Simulation summary

Compound; Space group; System; Theory; Isotropic surface stress f (tensile positive) [N/m]
ZrNbP; Pnma; (001) surface, ending in Zr over P; r2SCAN; 1.4
Pt5AlP(0 0 1) slab; P4/mmm, #123; half a layer of P termination above 2 Pt; r2SCAN; 2.0
Ge2Te2S(0 1 0) slab; Cmc2_1, #36; Te termination above Ge; r²SCAN+rVV10; 0.2
Y3IrGa3(2 0 -1) slab; C2/m, #12; Y termination above Y and Ga; r2SCAN; 0.5